Computed values

DFT-r2SCAN predicts that Sn3SiC in Ima2 has a lattice constant a of 2.946 Å, a lattice constant b of 5.699 Å, a lattice constant c of 24.53 Å, a density of 6.391 g/cm³, a mean distance to the nearest neighbour of 2.333 Å and a shortest distance from C to its first shell of neighbours of 1.678 Å.
DFT-HSE06 predicts that Cd3Zn3S2Se4 in Cm has a lattice constant a of 15.27 Å, a lattice constant b of 4.116 Å, a lattice constant c of 9.829 Å, a density of 5.091 g/cm³, a mean distance to the nearest neighbour of 2.452 Å and a β of the conventional cell of 105.3 °.
DFT-r2SCAN gives Sc6MnAs2 in P-62m a lattice constant a of 7.285 Å, a lattice constant c of 3.890 Å, a density of 4.407 g/cm³ and a mean distance to the nearest neighbour of 2.771 Å.
DFT-HSE06 predicts that Rb2K2AuBr2Cl in P2/m (+1.2% (001) biaxial strain) has a lattice constant a of 8.434 Å, a lattice constant b of 4.839 Å, a lattice constant c of 8.284 Å, a density of 3.353 g/cm³, a mean distance to the nearest neighbour of 3.381 Å and a shortest distance from K to its first shell of neighbours of 3.364 Å.